Calculated properties

formula, space group, case, method, remark, result
MgSn4Se5, R-3m, -, SCAN, -, density of states within about 0.2 eV of the Fermi energy 0.025 states/eV per atom
monoclinic Mo₂Cr₃C₂, "C2/m, #12", uniaxial [100] strain of +2.4%, AM05, "doubtful: the average over energy may be far from the value at the Fermi level itself, and can even change the other way", density of states within about 0.2 eV of the Fermi energy 0.682 states/eV per atom
tetragonal Ti₃Mn₂Pd, "P4/mmm, #123", -, DFT (LDA), -, density of states within about 0.2 eV of the Fermi energy 0.467 states/eV per atom
orthorhombic Ti₂Pb₃, "Fdd2, #43", in the Ti₂In₃ lattice, DFT-PBEsol, -, density of states within about 0.2 eV of the Fermi energy 0.965 states/eV per atom
tetragonal Sc₅Bi₄S, "I4/mmm, #139", -, r²SCAN+SOC, -, density of states within about 0.2 eV of the Fermi energy 0.313 states/eV per atom
trigonal GeSi₂C₃, "P3m1, #156", -, r²SCAN+rVV10, -, density of states within about 0.2 eV of the Fermi energy 0.232 states/eV per atom
orthorhombic Hf₂VSi₂Ge, "Cmmm, #65", -, optB88-vdW, -, density of states within about 0.2 eV of the Fermi energy 0.670 states/eV per atom
tetragonal Rh₂Pd₂SbAs, "P4mm, #99", uniaxial [110] strain of -2%, DFT-r2SCAN, -, density of states within about 0.2 eV of the Fermi energy 0.146 states/eV per atom; energy relative to the unstrained structure 3.905 meV per atom; axial stress under uniaxial loading (tensile positive) -3.869 GPa
hexagonal Hf₆Sn₂As, "P6̄2m, #189", -, r²SCAN+SOC, -, density of states within about 0.2 eV of the Fermi energy 0.382 states/eV per atom
tetragonal Ta₄Pd, "I4/m, #87", -, MGGAC, -, density of states within about 0.2 eV of the Fermi energy 0.813 states/eV per atom
tetragonal Mg₃LiCu₂, "P4/mmm, #123", in the Mg₃LiAg₂ lattice, DFT-HSE06, -, density of states within about 0.2 eV of the Fermi energy 0.280 states/eV per atom
tetragonal Cu₂NiAl₃, "P4/mmm, #123", -, HSE12, -, density of states within about 0.2 eV of the Fermi energy 0.138 states/eV per atom
monoclinic Ir₅Mn, "Pm, #6", at p = 4 GPa, DFT-r2SCAN, -, density of states within about 0.2 eV of the Fermi energy 0.908 states/eV per atom; spin polarization P close to the Fermi level 27.02 %; largest atomic spin magnetic moment 3.288 μ_B
tetragonal Sc₂Ag, "I4/mmm, #139", -, DFT-r2SCAN, -, density of states within about 0.2 eV of the Fermi energy 1.723 states/eV per atom; average Fermi velocity 2.241 10⁵ m/s
monoclinic SnZrVTe₆, "Cm, #8", -, r²SCAN+rVV10, -, density of states within about 0.2 eV of the Fermi energy 0.601 states/eV per atom; spin polarization P close to the Fermi level 33.25 %; largest atomic spin magnetic moment 1.932 μ_B
trigonal BaPdPO₆, "P312, #149", -, DFT-r2SCAN, "doubtful: the average over energy may be far from the value at the Fermi level itself, and can even change the other way", density of states within about 0.2 eV of the Fermi energy 0.547 states/eV per atom
rhombohedral RhO₂, "R3̄m, #166", in the CoO₂ lattice, r²SCAN+D3(BJ), -, density of states within about 0.2 eV of the Fermi energy 0.440 states/eV per atom; average Fermi velocity 1.366 10⁵ m/s; spin polarization P close to the Fermi level -75.35 %; largest atomic spin magnetic moment 0.642 μ_B
cubic Nb₃Ir, "Pm3̄n, #223", +2.4% biaxial strain parallel to (111), r²SCAN+rVV10, -, density of states within about 0.2 eV of the Fermi energy 0.598 states/eV per atom
inverse Heusler Mn2CoGe, F-43m, -1.5% biaxial strain in the (001) plane, WC, -, density of states within about 0.2 eV of the Fermi energy 0.793 states/eV per atom; average Fermi velocity 1.246 10⁵ m/s; spin polarization P close to the Fermi level 96.78 %; largest atomic spin magnetic moment 2.524 μ_B
rhombohedral KTmSe₂, "R3̄m, #166", -, DFT-PBEsol, -, density of states within about 0.2 eV of the Fermi energy 2.253 states/eV per atom; average Fermi velocity 0.559 10⁵ m/s; spin polarization P close to the Fermi level -90.40 %; largest atomic spin magnetic moment 1.587 μ_B
trigonal BaYCu₂Si₂, "P3̄m1, #164", -, MS-B86bl, -, density of states within about 0.2 eV of the Fermi energy 0.439 states/eV per atom
cubic NiO₂, "Fm3̄m, #225", -, MS0, -, density of states within about 0.2 eV of the Fermi energy 0.744 states/eV per atom; average Fermi velocity 2.742 10⁵ m/s
tetragonal Hf₈In, "I4/mmm, #139", -, DFT-r2SCAN, -, density of states within about 0.2 eV of the Fermi energy 0.868 states/eV per atom
cubic NbRuFeIn, "F4̄3m, #216", -, vdW-DF3-opt2, -, density of states within about 0.2 eV of the Fermi energy 0.265 states/eV per atom; average Fermi velocity 1.973 10⁵ m/s; G_H 91.62 GPa; Young's modulus (Voigt–Reuss–Hill average) 240.5 GPa; elastic stiffness c11 327.4 GPa; elastic stiffness c12 157.0 GPa
LuZr8, P6/mmm, -, DFT-HSE06, -, density of states within about 0.2 eV of the Fermi energy 0.458 states/eV per atom
tetragonal Co₂ZrSi₂, "I4/mmm, #139", uniaxial [100] strain of -1%, DFT-r2SCAN, -, density of states within about 0.2 eV of the Fermi energy 0.434 states/eV per atom; energy relative to the unstrained structure 1.141 meV per atom; axial stress under uniaxial loading (tensile positive) -2.793 GPa
tetragonal SiC, "P4̄m2, #115", +0.5% biaxial strain parallel to (001), DFT-PBEsol, -, density of states within about 0.2 eV of the Fermi energy 0.250 states/eV per atom
BaTiSe3, Pm-3m, -, DFT (LDA), -, density of states within about 0.2 eV of the Fermi energy 0.394 states/eV per atom
ScHfBi, P4/nmm, -, rev-vdW-DF2, -, density of states within about 0.2 eV of the Fermi energy 0.860 states/eV per atom
tetragonal La₂Rh₄FeSb₃, "P4̄m2, #115", -, revTPSS, -, density of states within about 0.2 eV of the Fermi energy 0.698 states/eV per atom; spin polarization P close to the Fermi level -20.46 %; largest atomic spin magnetic moment 2.930 μ_B
rhombohedral Pd₂Se₃, "R3̄, #148", -, MS-PBEl, -, density of states within about 0.2 eV of the Fermi energy 0.470 states/eV per atom
tetragonal ZrRuZn₅, "P4/mmm, #123", -, DFT-r2SCAN, -, density of states within about 0.2 eV of the Fermi energy 0.621 states/eV per atom